First-principles data

r2SCAN gives VAuGa (P21/m, monoclinic) a largest spin moment within a sphere of 1.59 μB.

r²SCAN+U+rVV10 predicts that C4H6NiO6 (P21/c) has a largest spin moment within a sphere of 1.71 μB, a mean spin splitting in the top 1 eV of filled states of 0.019 eV, a mean spin splitting in the bottom 1 eV of empty states of 0.009 eV and a best other order less best altermagnet of 0.0 meV per magnetic atom.

r²SCAN+rVV10 gives Rb3Sc3NpS8 (R-3m, rhombohedral) a largest spin moment within a sphere of 2.91 μB.

r²SCAN+rVV10 predicts that Rb3La2PaS6 (C2/m, monoclinic) has a largest spin moment within a sphere of 1.11 μB.